{"formula": "pseudomorphic Pb on Zr(0001)", "xc": "r2SCAN+rVV10", "lattice mismatch strain with respect to the film's own fcc (111) (positive for a film in tension) [%]": -7.7}
{"formula": "pseudomorphic Ir on Au(100)", "xc": "r2SCAN+rVV10", "lattice mismatch strain with respect to the film's own fcc (100) (positive for a film in tension) [%]": 7.0, "εxx = εyy relative to bcc (100) at equal atomic volume (positive = tension) [%]": -4.7}
{"formula": "pseudomorphic Mo on Ir(100)", "xc": "r2SCAN+rVV10", "misfit strain εm of the film, referenced to its own bcc (100) (tensile positive) [%]": -13.8, "coherency strain relative to fcc (100) with the same volume per atom (tensile positive) [%]": -3.2}
{"formula": "pseudomorphic Cu overlayer on Ir(110)", "xc": "r2SCAN+rVV10", "lattice mismatch strain with respect to the film's own fcc (110) (positive for a film in tension) [%]": 7.7}
{"formula": "pseudomorphic Mo on W(110)", "xc": "r2SCAN+rVV10", "misfit strain εm of the film, referenced to its own bcc (110) (tensile positive) [%]": 0.6}